DFT results

1. Mn4BC [Pbcm], m/n superlattice, m = 2, n = 2: DFT-PBEsol average distance from C to its 10 nearest neighbors 2.082 angstrom